the aqueous cleavage of the Zr-O bond of ZrF3-OSi(OH)3 (a cluster model of a silicate of Zr) by HCl, 3 further explicit waters, etchant at 1 mol/L, its parts already together, a path on which the metal first binds the new group | LC-ωPBE-D3(BJ)/SMD//B3LYP-D4 (remark: this method missed its lab check; the metal has fewer neighbors than in many solids, so may react far more easily than its film; the metal may hold too few waters; ωB97M-V's barriers on metals are below measured ones; forms with a further bridge, which can be much lower, were left out) | activation free energy at 25 °C (largest rise from the reactants or any earlier minimum): 42.5 kJ/mol | log10 of the Eyring rate constant per bond (s⁻¹) at 25 °C and 1 M preassociated etchant: 5.3
cubic Mo in Im-3m, unsupported 1.18-nm-thick nanosheet with (111) faces, made, 13 atomic planes, ordered array of 5.8 F adatoms per nm² on the upper surface | r2SCAN meta-GGA (remark: not checked against measurements) | surface binding energy per adsorbed F atom with respect to ½ F2 (negative if favourable, not ZPE-corrected): -4.45 eV
amorphous indium-zinc oxide (1:2 In:Zn), In atom (bonded to 6 O; 3.95 Å from the defect) at an O vacancy with one H 2.4 Å away (charge -1; as H on metal; the missing O was bonded to 2 In and 2 Zn; the metals nearest to the vacant site are In at 1.8 Å, Zn at 2.2 Å, In at 2.4 Å, Zn at 2.4 Å and Zn at 3.5 Å) | HSE06 on r²SCAN geometries (remark: such values missed their lab check, which had only other elements; a learned potential made the glass; it may ionize in a larger cell; metals trap two of the electrons, and in HSE06 such forms are almost never as stable as charge +1) | ¹¹⁵In C_Q: 200 MHz
Si-I, defect pair of substitutional Te and substitutional Pt (Te_Si–Pt_Si), total spin moment of 0 μB in the +2 charge state and 1 μB in the +1 charge state | DD-r²SCAN | mass-weighted displacement ΔQ between charge states +2 and +1: 1.93 amu^½ Å | maximum atomic displacement between charge states +2 and +1: 0.10 Å
amorphous SiO2 bearing 4.1 OH groups per square nanometer, Hf atom (in C12H28HfO4; bonded to 4 O, and to O of the surface) of reacted Hf(OiPr)4 (split into C9H21HfO3 (on O) and C3H7O (on Si)), adsorption density 0.34 nm⁻² | r²SCAN ΔSCF on r²SCAN+rVV10 geometries (remark: not checked against measurements; one small patch, and a learned potential made the glass; the surface is metastable, as it has a lower form; other products may be lower; less sure for a transition metal in a compound) | core-level Hf 4f7/2 binding-energy shift (relative to Hf bonded to 4 O in gaseous Hf(OiPr)4): 0.08 eV | initial-state part of the Hf 4f7/2 shift (relative to Hf bonded to 4 O in gaseous Hf(OiPr)4): 0.61 eV | final-state (screening) part of the Hf 4f7/2 shift (relative to Hf bonded to 4 O in gaseous Hf(OiPr)4): -0.53 eV
amorphous Al2O3 bearing 7.2 OH groups per square nanometer, C atom (in a molecule with no bond to the surface; bonded to H, 2 C and Ru; C-C 1.41 to 1.42 Å, C-Ru 2.25 Å; one of 6 alike) of intact adsorbed (benzene)(1,3-cyclohexadiene)ruthenium, adsorption density 0.90 nm⁻² | r²SCAN+rVV10 (remark: one small patch, and a learned potential made the glass; the surface is metastable, as it has a lower form) | carbon–hydrogen bond length: 1.08 Å | height relative to the topmost heavy atom of the surface before adsorption: 2.0 Å
m-HfO2, defect pair of substitutional Ta on the Hf site and substitutional Sr on the Hf site (Ta_Hf–Sr_Hf), charge -2, spin 1/2, about C1 symmetry, nucleus: Sr with 7 O at 2.28 to 2.47 Å, part of the defect, 3.32 Å from the atom with the most spin | r²SCAN on HSE06 geometries | nuclear quadrupole coupling constant of ⁸⁷Sr: 42.7 MHz | net unpaired spin inside the atomic Voronoi polyhedron: 0.001 electrons
diamond (C), Mn on C's site, net spin 2 μB at charge +1 and 1 μB at charge 0 | HISS (remark: such values missed their lab check) | E(q = +1, R_eq of q = 0) − E(q = +1, R_eq of q = +1): 0.06 eV | S_HR in charge state +1, from the geometry of charge state 0: 0.49 | effective vibrational quantum ħΩ at charge +1 along the generalized coordinate Q between charge states +1 and 0: 113 meV | E(q = 0, R_eq of q = +1) − E(q = 0, R_eq of q = 0): 0.06 eV | S_HR in charge state 0, from the geometry of charge state +1: 0.49 | effective vibrational quantum ħΩ at charge 0 along the generalized coordinate Q between charge states +1 and 0: 116 meV
amorphous Ga-Zn oxide (Ga:Zn = 1:1), Zn atom (bonded to 4 O at 1.92 to 2.08 Å), defect-free, quenched sample 6 | LAK on r²SCAN geometries (remark: such values missed their lab check; a learned potential made the glass) | ⁶⁷Zn C_Q: -15.5 MHz
Si_C near the SiO2/4H-SiC polar-face interfaces (model 3), 3.8 Å from the SiO2/4H-SiC(0001) interface (Si face, interface 1), on the SiC side, site bonded to 4 Si | TASK (remark: one site in one model; one charge is only metastable; the same calculation in HSE06 missed its lab check) | Fermi level above the 4H-SiC VBM at which charge states +2 and +1 have equal formation energy: -0.63 eV
amorphous gallium-zinc oxide (2:1 Ga:Zn), O atom (bonded to 2 Ga and 1 Zn; 3.01 Å from the defect) (the lower in coupling of 2 such) at an O vacancy holding one H (charge +1; as H on metal; the missing O was bonded to 2 Ga and 1 Zn; nearest metals Ga at 1.7 Å, Zn at 3.0 Å, Ga at 3.0 Å, Ga at 3.2 Å and Ga at 3.5 Å) | r2SCAN meta-GGA (remark: such values missed their lab check; a learned potential made the glass; includes a lasting rearrangement of the glass) | oxygen-17 quadrupolar coupling C_Q: 5.09 MHz | quadrupolar asymmetry: 0.40
zircon (O4SiZr), defect pair of substitutional P on the Si site and substitutional F on the O site (P_Si–F_O), charge +1, spin 1/2, about Cs symmetry, nucleus: O with 1 P at 1.54 Å and 2 Zr at 2.27 to 2.28 Å, 1.54 Å from the atom with the most spin | HSE06 hybrid DFT (remark: this charge is never the stable one) | p-orbital spin population in the atom's PAW sphere: 0.064 electrons
gaseous Sn(dmamp), name: (1-dimethylamino-2-methyl-2-propoxo)tin | binary-encounter-Bethe (BEB) theory on G0W0 levels//ωB97X-D3(BJ) (remark: not checked against measurements) | total cross section for ionization by electron impact at 8 eV: 1.04 Å² | total cross section for ionization by electron impact at 10 eV: 1.97 Å² | total cross section for ionization by electron impact at 12 eV: 3.24 Å² | total cross section for ionization by electron impact at 15 eV: 5.84 Å² | total cross section for ionization by electron impact at 20 eV: 11.4 Å² | total cross section for ionization by electron impact at 30 eV: 19.3 Å²
initially clean Cu(100) surface with Cl at a coverage of 3.9 × 10¹⁴ cm⁻², recoil ejection of Cu from the surface, surface-normal outward recoil, Cu with 8 Cu-Cu / 1 Cu-Cl bonds to the surface, 1.69 Å below the topmost atom, lateral cell 1.01 nm², 0 K | r2SCAN meta-GGA | mean length of the Cu-Cu bonds anchoring it to the surface, before the kick: 2.52 Å | Cu–Cl bond length to the surface before the recoil: 2.47 Å | Bader charge on the kicked Cu atom before the kick: 0.12 e | average Bader charge on the bonded Cl neighbours prior to recoil: -0.56 e | average Bader charge on the bonded Cu neighbours prior to recoil: 0.07 e
(111) face of bare palladium, ordered monolayer of the phosphonic acid C18H39O3P (R-PO(OH)2 → RPO3H* + ½ H2, R = octadecyl), 5.09 molecules/nm², 1 per cell | optB88-vdW on rev-vdW-DF2 geometries (remark: not checked against measurements; r2SCAN+rVV10's magnetism here may be an artefact) | per-molecule reaction energy ΔE_r (from the uncoated surface and gaseous reactant, ΔE_r < 0 favorable): -2.96 eV
perovskite SrTiO3/CaTiO3 (110) superlattice, 3 and 1 cation planes in turn, stress-free, space group Pnc2 | r²SCAN+rVV10 (remark: not checked against measurements) | maximum deviation of oxygen from its ideal crystallographic position: 0.33 Å